{"compound": "one Al atom on free-standing pristine monolayer 1T-PtSe2", "method": "RPBE on r2SCAN+rVV10 geometries", "remark": "not checked against measurements; may not be converged; a trap on the path costs more to leave", "trans-sheet penetration energy barrier measured from the as-landed position [eV]": 0.13}
{"compound": "monoclinic (P21/c) HfO2 with Al on 6.25% of the cation sites, Y on 6.25% of the cation sites and compensating vacancies on 3.12% of the O sites", "system": "stress-free, one quasi-random Hf28Al2Y2O62 cell", "method": "r2SCAN+rVV10", "ECN(O)": 3.3, "d_mean(O), bond length [Å]": 2.108}
{"compound": "NH2* → NH* + H* on Al/Ir-terminated IrAl(110)", "method": "r2SCAN+rVV10//rev-vdW-DF2", "remark": "the same calculation in rev-vdW-DF2 missed its lab check", "activation energy (Ea) relative to the adsorbed reactant state [eV]": 1.04}
{"compound": "BH2* on F-precovered Mo(110), 10.7 F nm⁻²", "system": "simulation cell of 1.12 nm² in the surface plane", "method": "rev-vdW-DF2", "remark": "this method missed its lab check on clean surfaces; the layer rearranges into a higher form than its reference, and a lower one may exist; the layer has a lower arrangement that the search missed", "formation energy w.r.t. BH3(g) + H2(g) [eV]": -2.28, "weakening of adsorption relative to the clean surface (positive if weaker) [eV]": 0.19}
{"compound": "atomic F adsorbed on the clean ZrN(100) surface", "system": "θ = 0.73 nm⁻²", "method": "r2SCAN+rVV10", "remark": "this method missed its lab check; the program warned about an electronic state", "E_slab+ads − E_slab − E_ads,free [eV]": -6.18, "adsorption energy E_ads, with ½ E(F2) as the adsorbate reference [eV]": -5.32}
{"compound": "(01-12) InF3", "system": "reaction In(NMe2)* + 2 F* → In vacancy + InF2(NMe2)(g) at a top In atom (originally bonded to 6 F), lateral cell area of 1.17 nm²", "method": "RPBE//r2SCAN+rVV10", "remark": "not checked against measurements", "desorption energy (E_des) of the etch product [eV]": 2.97}
{"compound": "gas-phase dissociative electron attachment e⁻ + SiH2(NHtBu)2 → SiH(NHtBu)2 + H⁻", "method": "r2SCAN-D4//ωB97X-D3(BJ)", "remark": "not checked against measurements", "minimum energy thermochemically required for the reaction at 0 K [eV]": 3.08}
{"compound": "gaseous tetraisopropoxohafnium (Hf(OiPr)4)", "system": "Hf atom (bonded to 4 O), gas phase, single molecule", "method": "r2SCAN ΔSCF on r2SCAN+rVV10 geometries", "remark": "its lab check passed, but lacked some of these elements; its calibration, in a metal, may not carry over; less sure for a transition metal in a compound", "Hf 4f7/2 photoelectron peak position on a vacuum-referenced binding-energy scale calibrated with one experimental line [eV]": 21.21}
{"compound": "bare RuAl(110)", "system": "C atom (in C8H12Pt; bonded to 3 H and C) of reacted Pt(MeCp)Me3 (split into C8H12Pt (on Al and Ru), CH3 (on Al and Ru) and H (on Ru)), coverage 1.00 per nm²", "method": "r2SCAN+rVV10", "remark": "other products may be lower", "smallest bond length d(C–H) [Å]": 1.09, "max. C-H bond distance [Å]": 1.13, "internuclear distance of the carbon-carbon bond [Å]": 1.48, "height above the topmost non-hydrogen atom of the adsorbate-free surface [Å]": 2.8}
{"compound": "NaCl-type MgO with 5 Be substituted for Mg per 16 formula units", "system": "space group P1, single quasi-random configuration, relaxed stress-free cell", "method": "HSE06 on r2SCAN+rVV10 geometries", "remark": "not checked against measurements", "calculated energy band gap [eV]": 6.6}
{"compound": "the reaction cyclo[CH(SiCl3)CHCHCHCH]* → cyclo[CH(SiCl2)CHCHCHCH]* + Cl* on Si-terminated IrSi(011) (axes b < a < c)", "method": "r2SCAN+rVV10//rev-vdW-DF2", "remark": "the same calculation in rev-vdW-DF2 missed its lab check; the barrier may be too low, as DFT didn't follow the whole path", "activation energy (Ea) relative to the adsorbed reactant state [eV]": 1.67, "apparent activation energy relative to the gas-phase reactant [eV]": -0.55}
{"compound": "gaseous RuOF2⁻", "system": "doublet, anion of: difluorooxoruthenium", "method": "PBE0-D3(BJ)//ωB97X-D3(BJ)", "ΔEel(doublet → quartet) [eV]": 0.18}
{"compound": "dissociation of adsorbed Mo(PF3)5 into adsorbed Mo(PF3)4 and PF3 on the Si-terminated Mo3Si(110) surface", "method": "harmonic transition-state theory on rev-vdW-DF2", "remark": "this method missed its lab check on barriers; a ligand is bound by another atom than usual", "log10(k1/s⁻¹), forward step, T = 200 °C": 12.2, "log10(k1/s⁻¹), forward step, T = 300 °C": 12.3, "log10(k1/s⁻¹), forward step, T = 400 °C": 12.3}
{"compound": "beta-Si3N4", "space_group": "P63/m", "system": "silicon vacancy (VSi), charge 0, spin 1, about Cs symmetry, nucleus: Si with 4 N at 1.73 to 1.74 Å, 4.38 Å from the atom with the most spin, mean of 2 alike", "method": "PBEsol on HSE06 geometries", "Voronoi atomic spin population ρ [electrons]": 0.001}
{"compound": "a free-standing (11-20) film of 10 cation layers cut from wurtzite (P63mc) ZnO", "system": "with 1 HF taken up on each face per 29 Å² cell", "method": "PBEsol on r2SCAN+rVV10 geometries", "remark": "not checked against measurements; sensitive to the arrangement of H", "abs. face-to-face vacuum-level offset [eV]": 0.01}
{"compound": "gaseous Zr(NMe2)2", "system": "name: bis(dimethylamido)zirconium", "method": "B2GP-PLYP-D3(BJ)//ωB97X-D3(BJ)", "remark": "a ground state's spin is unsure", "electronic energy difference (triplet minus singlet) [eV]": 0.05}
{"compound": "amorphous phase of GeO2", "system": "reaction Ge-O + H2 → Ge-H + H-O of one molecule with one Ge-O bond, for one 1.77 Å Ge–O bond chosen for its low-energy transition state, attacked Ge coordinated by 4 O, leaving O by 2 Ge, Ge–O–Ge angle 116°", "method": "PBE0-D3(BJ) on r2SCAN+rVV10 geometries", "remark": "not checked against measurements; a learned potential made the glass", "energy of the unreacted molecule adjacent to the bond vs. the isolated molecule and guest-free glass [eV]": -0.13}
{"compound": "I atom loss from gas-phase GeOI⁻ to give GeO⁻", "method": "ωB97M-V//ωB97X-D3(BJ)", "remark": "not checked against measurements", "reaction energy for dissociation at 0 K [eV]": 3.59}
{"compound": "bond scission in a free MoCl(NH2) molecule to form MoCl and NH2", "method": "PBE0-D3(BJ)//ωB97X-D3(BJ)", "remark": "not checked against measurements", "energy required to break the bond at T = 0 K [eV]": 3.31}
{"compound": "H12Si108 model of a-Si:H with 10% H", "system": "reaction Si-Si + H2 → Si-H + H-Si of one molecule with one Si-Si bond, attack on Si with 4 Si neighbours at one 2.34 Å bond chosen for a low-lying transition state, the departing Si having 4 Si neighbours at 93°, 104° and 139° to the bond", "method": "PBE0-D3(BJ) on r2SCAN+rVV10 geometries", "remark": "barely checked against measurements; a learned potential made the glass; other bonds change too; some cells of the glass have a lower form; probably about 0.2 eV too low, to judge by coupled cluster on molecules; the highest of 3 saddles", "transition state energy ETS (referenced to the free gas and pristine glass) [eV]": 0.88}
{"compound": "polar orthorhombic (Pca21) Hf0.5Zr0.5O2 with Sc on 6.25% of the cation sites and compensating vacancies on 1.56% of the O sites", "system": "(001) film at +3% biaxial strain, one quasi-random Hf15Zr15Sc2O63 cell", "method": "r2SCAN meta-GGA", "remark": "not checked against measurements", "unit-cell edge length a [Å]": 5.415, "b-axis lattice parameter [Å]": 5.202, "unit-cell dimension along the c axis [Å]": 5.013}
{"compound": "diamond cubic Si", "system": "carbon interstitial paired with gold at a substitutional site (C_i–Au_Si), charge -2, spin 1/2, about Cs symmetry, nucleus: Si with 1 C at 1.81 Å and 3 Si at 2.34 to 2.42 Å, 1.81 Å from the atom with the most spin", "method": "HSE06 hybrid DFT", "Voronoi atomic spin population ρ [electrons]": 0.008, "s-projected spin magnetization within the atom's PAW sphere [electrons]": -0.003, "spin-up minus spin-down p occupation in the atom's PAW sphere [electrons]": -0.011, "d-projected spin magnetization within the atom's PAW sphere [electrons]": 0.011}
{"compound": "4H-SiC", "space_group": "P63mc", "system": "fluorine interstitial paired with fluorine at the carbon position (F_i–F_C), 4H polytype, charge +1, spin 1/2, on the quasi-cubic site of C, about C1 symmetry, nucleus: Si with 4 C at 1.89 to 1.91 Å, 3.26 Å from the atom with the most spin", "method": "DD-PBE0 on HSE06 geometries", "remark": "probably depends on the cell's size; the isotropic part lacks core polarization", "²⁹Si a_iso [MHz]": -129, "A_dip(²⁹Si) (A∥ = A_iso + 2A_dip) [MHz]": -0.50}
{"compound": "alpha-quartz SiO2", "space_group": "P3221", "system": "fluorine at the oxygen position paired with aluminum at the silicon position (FO–AlSi), charge +1, spin 1/2, about C1 symmetry, nucleus: O with 1 Si at 1.63 Å and 1 Al at 1.70 Å, 2.62 Å from the atom with the most spin", "method": "HSE06 hybrid DFT", "remark": "HSE06, which gave the structure, may spread the hole too far", "principal component of A(¹⁷O) with the smallest absolute value [MHz]": 32.9, "¹⁷O A-tensor eigenvalue of intermediate magnitude [MHz]": 33.8, "¹⁷O A-tensor eigenvalue of largest magnitude [MHz]": -131, "core-polarisation term of the isotropic ¹⁷O HFCC [MHz]": 46.0}
{"compound": "gas-phase electron-impact ion-pair formation e⁻ + (LiBr)2 → LiBr⁺ + LiBr⁻ + e⁻", "method": "CCSD(T)//ωB97X-D3(BJ)", "remark": "not checked against measurements", "minimum energy thermochemically required for the reaction at 0 K [eV]": 10.38}
{"compound": "clean (100) surface of TiN", "system": "reaction RuCp2 → C10H9Ru* + H* (by C-H scission, with the H going to the surface's N; RuCp2 = bis(cyclopentadienyl)ruthenium) at a full inhibitor layer of butylphosphonic acid (bound by BuPO3H2 → PC4H10O3* + ½ H2; 5.6 per nm²), less one molecule per cell,, 1.78 nm² surface unit cell, gas-phase pressure of 10 Pa", "method": "transition-state theory on optB88-vdW//r2SCAN+rVV10", "remark": "not checked against measurements; a structure isn't fully relaxed; from a constrained structure, not a true saddle; with estimated vibrations", "base-10 logarithm of the unimolecular rate constant from the adsorbed state in s⁻¹ at 250 °C": -35.8}
{"compound": "MnP-type NiSi", "space_group": "Pnma", "system": "interstitial carbon diffusion, path: the lowest for long-range travel along one line", "method": "DFT (PBEsol)", "remark": "a rival form or path lies close; not checked against measurements", "pressure derivative of the migration barrier, dE_m/dP [Å³]": 1.6, "strain derivative of the migration barrier for biaxial strain in the (001) plane (tensile positive) [meV/%]": -78, "strain sensitivity of the diffusion (migration) barrier, ∂Em/∂ε, uniaxial stress along [100], tension positive [meV/%]": -92}
{"compound": "rock-salt MgO", "system": "carbon at the oxygen position (CO), charge 0, spin 1, about D3d symmetry, nucleus: C with 6 Mg at 2.18 Å, part of the defect and with the most spin", "method": "DD-PBE0 on HSE06 geometries", "isotropic ¹³C hyperfine coupling constant [MHz]": 9.48, "b(¹³C) (where A∥ = a + 2b) [MHz]": -33.9, "Voronoi atomic spin population ρ [electrons]": 1.462}
{"compound": "pair of neutral He and Ge atoms in vacuum", "system": "head-on impact, CM-frame energies, lowest electronic state obtained", "method": "scalar-relativistic ωB97M-V", "remark": "not checked against measurements", "apsis of the collision at 1000 eV [Å]": 0.2293, "apsis of the collision at 3000 eV [Å]": 0.130}
{"compound": "gallium-doped Hf0.5Zr0.5O2 in the polar Pca2_1 phase, Ga on 6.25% of cation sites with compensating V_O on 1.56% of O sites", "system": "fully relaxed at zero stress, one Hf15Zr15Ga2O63 special quasirandom structure, uniform switching path that exchanges the polar and spacer layers", "method": "DFT (PBEsol)", "remark": "not checked against measurements", "activation barrier for ferroelectric switching [meV per formula unit]": 42.4, "E_reversed − E_initial (dopants fixed in place) [meV per formula unit]": 21.1, "switched charge density along c divided by two (Ps) [μC/cm2]": 46.0}
{"compound": "self-trapped-hole peroxide center with net charge +2 in amorphous Ga-Zn mixed oxide ([Ga]:[Zn] = 1:1)", "system": "in the few-Å vicinity of a VBM O atom, initially threefold coordinated by Zn (1.89, 1.90, 1.91 Å)", "method": "HISS", "remark": "a learned potential made the glass; not checked against measurements, and a related check on crystals missed; one site in one model", "(2+/0) level's depth below the conduction band minimum [eV]": 2.86, "(2+/0) level relative to the valence band maximum [eV]": 0.90}
{"compound": "GaN(0001) with H2O adsorbed on a quarter of the first-layer Ga atoms and OH on all the others", "system": "Cl atom (in ClMoO2; bonded to Mo; accepting an H bond from O) of the adsorbed product of the step O-H* + MoO2Cl2 → O-MoO2Cl* + HCl, θ = 0.95 nm⁻²", "method": "r2SCAN+rVV10", "remark": "the slab has an unscreened polarization field; the surface is metastable, as it has a lower form; the product may have lower forms", "length of the Cl–Mo bond [Å]": 2.41, "H···A hydrogen-bond length (accepted from O) [Å]": 2.38, "height above the topmost non-hydrogen atom of the adsorbate-free surface [Å]": 2.3}